Calculated properties

MgCu2-type BaPt2, (111) face, outermost layer Pt, subsurface Ba and, on the other side, outermost layer Ba, subsurface 3 Pt; r²SCAN; avg. surface energy γs: 0.97 J/m²; tensile surface stress averaged over both faces and all in-plane directions: 2.9 N/m
Ga3O3(PO4) in R3m, Sn on Ga's site; r²SCAN with HSE06 band edges; unpaired-spin count for q = +1: 0.00; unpaired-spin count for q = 0: 1; unpaired-spin count for q = -1: 0.00
Y3MgZn4 in R-3m, (10-11) face, outermost layer half a layer of Mg, subsurface Zn; r²SCAN; tensile surface stress τ averaged over in-plane directions: 0.8 N/m
dolomite-type barium titanium borate, La_Ba; r²SCAN with HSE06 band edges (remark: further charges may be stable; The perfect crystal gains by a distortion that a defect or a carrier set off in another calculation, so it is probably unstable at 0 K, and these numbers are for the undistorted form); zero-phonon line for hole capture in charge state 0: 3.34 eV; E_rel (h⁺ capture at q = 0): 0.94 eV; average phonon energy ⟨ħω⟩ for hole trapping at a defect of charge 0: 95 meV; classical hole capture barrier from the configuration coordinate diagram (initial charge 0): 1.55 eV; PL peak position for radiative hole capture by the 0 charge state: 2.41 eV; free-to-bound emission linewidth at 300 K (hole capture in charge state 0): 0.72 eV